Formula, Space group, Case, Theory, Remark, Result, experiment
monoclinic CaPS2Br, C2/m, -, rev-vdW-DF2, -, lowest zone-centre optic mode frequency (negative when imaginary) -105.5 cm^-1, -
Mo3Ir, Pm-3n, -1% uniaxial strain along [111], HSE, -, lowest zone-centre optic mode frequency (negative when imaginary) 77.58 cm^-1, -
rhombohedral AlCuSr2, R3m, on the lattice of Sr2PtAl, HSE, -, lowest zone-centre optic mode frequency (negative when imaginary) 66.14 cm^-1, -
orthorhombic Ga2O3, Pbcn, "+2% uniaxial strain along [001], other dimensions held", GGA-PBEsol, -, lowest zone-centre optic mode frequency (negative when imaginary) 130.0 cm^-1, -
hcp Ru, P63/mmc, +3% uniaxial strain along [0001], MACE-MPA-0 (machine-learned potential), -, lowest zone-centre optic mode frequency (negative when imaginary) 152.8 cm^-1, -
MgGa2Se2Te2, P1, -, r²SCAN, -, lowest zone-centre optic mode frequency (negative when imaginary) 66.92 cm^-1; direction-averaged optical dielectric constant 6.768; directionally averaged long-wavelength refractive index 2.602, -
monoclinic CdGe2Cl6, C2/m, -, DFT-LDA, -, lowest zone-centre optic mode frequency (negative when imaginary) 37.41 cm^-1, -
cubic InFeBa2O6, Fm-3m, -, HSE, not the ground state, lowest zone-centre optic mode frequency (negative when imaginary) 120.3 cm^-1, -
tetragonal Zn3CaSr2, P4/mmm, -, GGA-PBEsol, -, "lowest zone-centre optic mode frequency (negative when imaginary) 67.43 cm^-1; phonon-limited basal-plane resistivity at 300 K 22.52 uOhm cm; ρc (phonon-limited, 300 K) 29.42 uOhm cm; e-ph coupling constant 0.399; conduction-electron mean free path at 300 K 6.577 nm", -
Zn7Rh, Fm-3m, -, GGA-PBEsol, -, lowest zone-centre optic mode frequency (negative when imaginary) 100.1 cm^-1; e-ph coupling constant 0.449; conduction-electron mean free path at 300 K 7.848 nm, -
trigonal InLiSb, P-3m1, -, PET-MAD-S 1.6 (machine-learned potential), -, lowest zone-centre optic mode frequency (negative when imaginary) 43.68 cm^-1, -
tetragonal MgGeAs2, I-42d, at 1.5 GPa, PBEsol+D3(BJ), -, lowest zone-centre optic mode frequency (negative when imaginary) 51.94 cm^-1, -
orthorhombic SnPd4Y2Si3, Amm2, -, r²SCAN, -, lowest zone-centre optic mode frequency (negative when imaginary) 75.22 cm^-1, -
trigonal Sn2Sb2Te5, P-3m1, -, r2SCAN+rVV10, -, lowest zone-centre optic mode frequency (negative when imaginary) 26.33 cm^-1, -
orthorhombic Pt2W, Immm, -, EAM (force field), -, lowest zone-centre optic mode frequency (negative when imaginary) 64.49 cm^-1, -
VSi2, Cmcm, on the lattice of TiSi2, r²SCAN, -, lowest zone-centre optic mode frequency (negative when imaginary) 130.1 cm^-1, -
Ba2Ga3Si, P6/mmm, -3% biaxial strain in the (11-20) plane, GGA-PBEsol, -, lowest zone-centre optic mode frequency (negative when imaginary) 61.43 cm^-1, -
tetragonal Ru2SrGeAs, I4mm, "+3% biaxial strain in the (001) plane, other dimensions held", HSE, -, lowest zone-centre optic mode frequency (negative when imaginary) 102.8 cm^-1, -
trigonal BiCdRbF6, P312, -, PET-MAD-S 1.6 (machine-learned potential), -, lowest zone-centre optic mode frequency (negative when imaginary) -39.52 cm^-1, -
cuprite Cu2O, -, -, r²SCAN, -, lowest zone-centre optic mode frequency (negative when imaginary) 72.09 cm^-1, -
tetragonal CoNiTa4, I422, +1% uniaxial strain along [001], r²SCAN, -, lowest zone-centre optic mode frequency (negative when imaginary) 65.04 cm^-1, -
hexagonal TaB2, -, -3% uniaxial strain along [11-20], PET-MAD-S 1.6 (machine-learned potential), -, lowest zone-centre optic mode frequency (negative when imaginary) 405.3 cm^-1, -
Y2CoZnC, P4/mmm, -, PET-OMat-S (machine-learned potential), -, lowest zone-centre optic mode frequency (negative when imaginary) 56.90 cm^-1, -
rhombohedral Mo2ZrTi2, R-3m, -, MACE-MPA-0 (machine-learned potential), -, lowest zone-centre optic mode frequency (negative when imaginary) 137.6 cm^-1, -
KCN, Pmmn, -, r²SCAN, -, lowest zone-centre optic mode frequency (negative when imaginary) 57.34 cm^-1; direction-averaged optical dielectric constant 2.026; directionally averaged long-wavelength refractive index 1.423, "KCN (cubic, Fm-3m): refractive index = 1.41 (at 589 nm)"
Ta3Au, Pm-3n, on the lattice of Hf3Au, GGA-PBEsol, -, lowest zone-centre optic mode frequency (negative when imaginary) 56.06 cm^-1, -
rhombohedral Tl2LaRbI6, R3, -, SevenNet-0 (machine-learned potential), -, lowest zone-centre optic mode frequency (negative when imaginary) 17.72 cm^-1, -
tetragonal HgRh2Nb, I4/mmm, -, r²SCAN, -, lowest zone-centre optic mode frequency (negative when imaginary) 95.60 cm^-1, -
CdZn3Se3Te, Cm, -, Stillinger-Weber (force field), -, lowest zone-centre optic mode frequency (negative when imaginary) 69.60 cm^-1, -
cubic OsBaO3, -, at 16 GPa, BEEF-vdW, -, lowest zone-centre optic mode frequency (negative when imaginary) 135.4 cm^-1, -
monoclinic ScGaK2O4, P2/m, -, MACE-MPA-0 (machine-learned potential), -, lowest zone-centre optic mode frequency (negative when imaginary) 97.83 cm^-1, -
trigonal Al5InAsSb5, P3m1, at 6 GPa, r²SCAN, -, lowest zone-centre optic mode frequency (negative when imaginary) 29.59 cm^-1, -